Calculated properties

bulk YF3 in Pnma, etch reaction YF3(s) + 2 CO(g) → YF3(CO)2(g) by RPBE//r2SCAN+rVV10 (remark: only r2SCAN+rVV10 has a lab check's verdict) → overall reaction energy, normalized per atom removed 1.91 eV
(110)-oriented GaP with a clean surface, etch step *GaCl2 + HCl(g) → *GaCl2-Cl + H (on 1 P), where Cl is shared with Ga (HCl splitting its H-Cl bond; once the site has reacted with 2 HCl), 1.25 nm² surface cell by transition-state theory on rev-vdW-DF2//r2SCAN+rVV10 (remark: not checked against measurements) → log10 r (r in s⁻¹ per free site) from the gas phase at 1 Torr, 250 °C 4.6, log10 r (r in s⁻¹ per free site) from the gas phase at 1 Torr, 600 °C 3.9, log10 of the rate constant (s⁻¹) from an intermediate at 25 °C -6.7, log10 of the rate constant (s⁻¹) from an intermediate at 250 °C 1.7, log10 of the rate constant (s⁻¹) from an intermediate at 600 °C 6.1
β-Si3N4(0001) with 6.0 NH2 and 6.0 NH per nm², gain peak (mostly the scissor of NH2 bonded to Hf) in the infrared difference spectrum (after less before, reacting groups only, field normal to the surface, 20 cm-1 line width) of the step N-HfCl2(NH2)* + NH3 → N-HfCl(NH2)2* + HCl (earlier: HfCl4 binds at N-H and loses Cl as HCl, then NH3 replaces the grafted group's Cl with NH2, releasing HCl), 1.5 nm² cell by r2SCAN+rVV10 (remark: such values missed their lab check in r2SCAN+rVV10; the product may have lower forms) → harmonic vibrational wavenumber ν̃ 1546 cm^-1
amorphous In-Ga-O with In:Ga = 1:1, In atom (bonded to 5 O and 1 H; to 6 O without the defect; 2.06 Å from the defect) at an O vacancy holding two H (charge 0; as two H on metals; the missing O was bonded to 2 In and 1 Ga; nearest metals Ga at 1.7 Å, In at 2.2 Å, In at 2.2 Å, In at 3.6 Å and Ga at 3.7 Å) by HSE06 on r2SCAN geometries (remark: such values missed their lab check, which had only other elements; a learned potential made the glass; the sign means little, as η is near 1) → ¹¹⁵In nuclear quadrupole coupling constant (C_Q) -311 MHz
Ir(111) with fcc-site O at one-quarter-monolayer coverage in a (2×2) arrangement, band of the antisymmetric Ru-C stretch of CH bonded to two C and Ru (4 modes per cell) at the reacting site after the step RuCp2 → C10H9Ru* + H* (RuCp2 dissociates at a C-H bond of a ring), cell area 1.0 nm² by r2SCAN+rVV10 (remark: such values missed their lab check in r2SCAN+rVV10; the product may have lower forms) → harmonic wavenumber of the lowest mode in the band 382 cm^-1, highest harmonic normal-mode frequency within the band 406 cm^-1
AlH3(N(CH3)3) adsorbed on Al-terminated Al3Ti(110) precovered with 10.0 Cl per nm², surface cell area 1.4 nm² by rev-vdW-DF2 (remark: the surface itself rearranges; an adsorbed state may be short-lived; it may split as it lands; the layer has a lower arrangement that the search missed; may include a further rebuilding of the surface) → shortest bond from adsorbate Al to surface Al 2.74 Å, closest Al(ads)–Ti(surf) contact 3.00 Å, closest H(ads)–Ti(surf) contact 1.82 Å, closest H(ads)–Al(surf) contact 1.77 Å, intra-adsorbate Al–N bond length 2.12 Å, intra-adsorbate C–N bond length 1.49 Å
In-Ga-Zn oxide (amorphous, 2:1:2 metal atomic ratio), In atom (neighbours O at 2.10, 2.15, 2.17, 2.20, 2.23 and 2.24 Å; nearest metal Zn at 3.04 Å), quenched structure 5, no defects by r2SCAN ΔSCF (remark: not checked against measurements; a learned potential made the glass) → core-electron binding energy shift ΔCEBE of In 3d from the In mean in the defect-free film -0.15 eV
α-gallium nitride, complex formed by the Be interstitial and substitutional P on the N site, charge +1, spin 1/2, about Cs symmetry, nucleus: Ga with 4 N at 1.94 to 2.09 Å and 1 Be at 2.40 Å, 2.4 Å from the atom with the most spin, mean of 2 alike by r2SCAN on HSE06 geometries (remark: this charge is never the stable one) → ⁶⁹Ga quadrupolar coupling constant C$_{Q}$ 29.7 MHz, site spin magnetisation (Voronoi-cell integration) 0.046 electrons
gaseous AlBrI, name: bromoiodoaluminium by binary-encounter-Bethe (BEB) theory on G0W0 levels//ωB97X-D3(BJ) (remark: not checked against measurements) → ⟨σ$_{ion}$ v⟩ for Maxwellian electrons at kT_e = 2 eV 7.2e-16 m³/s, ⟨σ$_{ion}$ v⟩ for Maxwellian electrons at kT_e = 3 eV 5.1e-15 m³/s, ⟨σ$_{ion}$ v⟩ for Maxwellian electrons at kT_e = 5 eV 2.8e-14 m³/s, ⟨σ$_{ion}$ v⟩ for Maxwellian electrons at kT_e = 10 eV 1.2e-13 m³/s
Fe_3 cluster on low-cristobalite SiO$_{2}$(101) with 4.9 single silanol groups per square nanometre, energetically best arrangement flat on the substrate by r2SCAN+rVV10 (remark: may include a change of the surface itself) → minimum Fe-Fe interatomic distance in the cluster 2.19 Å, d$_{min}$(O_surf) 2.09 Å, cluster net charge from Bader analysis 0.21 e, net spin magnetization of the cluster by Hirshfeld partitioning 9.7 μB, adhesion energy relative to the free cluster frozen in its supported geometry (positive = bound) 1.35 eV
N$_{2}$ on the (101) face of Al/Cu-terminated θ-CuAl$_{2}$ by detailed balance with unit sticking on r2SCAN+rVV10//rev-vdW-DF2 (remark: the same calculation in rev-vdW-DF2 missed its lab check on binding energies) → log10 k$_{des}$ (s⁻¹) at 200 °C 12.4, log10 k$_{des}$ (s⁻¹) at 300 °C 12.4, log10 k$_{des}$ (s⁻¹) at 400 °C 12.3
fluorinated anatase TiO2(101), with 5.2 terminal F and 5.2 bridging F per nm², C atom (bonded to 2 H, O and C) of intact adsorbed EtOH, coverage 0.86 per nm² by PBEsol ΔSCF on r2SCAN+rVV10 geometries (remark: not checked against measurements) → ΔE$_{B}$(C 1s) relative to gas-phase ethanol (C bonded to 2 H, O and C) 0.38 eV
β-Ga2O3 in C2/m, Fe on Ga's site next to Sn on Ga's site, charge +1, spin 5/2, on the Ga site with 6 O at a mean 2.00 Å and the Ga site with 6 O at a mean 2.00 Å, about C1 symmetry, nucleus: Fe with 6 O at 1.93 to 2.18 Å, part of the defect and with the most spin by r2SCAN on HSE06 geometries (remark: transition-metal guests' couplings missed their lab check; the orbital term is left out, and may be large) → A$_{iso}$(⁵⁷Fe) -16.4 MHz, ⁵⁷Fe dipolar hyperfine parameter A$_{dip}$ (A∥ = A$_{iso}$ + 2A_dip) 0.14 MHz
gaseous Ta(iPr)Cl4, name: tetrachloro(isopropyl)tantalum by binary-encounter-Bethe (BEB) theory on G0W0 levels//ωB97X-D3(BJ) (remark: not checked against measurements) → total electron impact ionisation cross-section at 100 eV 26.0 Å², total electron impact ionisation cross-section at 200 eV 20.1 Å², total electron impact ionisation cross-section at 500 eV 11.6 Å², total electron impact ionisation cross-section at 1000 eV 6.97 Å²
t-Hf$_{0.5}$Zr$_{0.5}$O$_{2}$ (101) slab in vacuum (P42/nmc, 6 cation layers), indexed on a 3.6 × 3.6 × 5.2 Å cell, Hf and Zr in alternate planes, with 2 H2O taken up on each face, doped with 1 Sr for Hf and 1 O vacancy per 45 Å² cell, dopants in the outermost cation layer at the face with the higher vacuum level before doping by r2SCAN on r2SCAN+rVV10 geometries (remark: not checked against measurements) → ΔE$_{sol}$ (host + rock-salt SrO → doped host + monoclinic HfO$_{2}$) -1.505 eV per Sr
unfunctionalized NiAl(110), ordered monolayer of the thiol C6HF5S (R-SH → RS* + ½ H2, R = pentafluorophenyl) by r2SCAN+rVV10 on rev-vdW-DF2 geometries (remark: not checked against measurements; a small difference, which magnifies errors) → ΔE$_{rxn}$ per additional molecule for a coverage change from 2.89 to 3.46 nm⁻² (exothermic if negative) -1.6 eV, ΔE$_{rxn}$ per additional molecule for a coverage change from 3.46 to 4.33 nm⁻² (exothermic if negative) -1.3 eV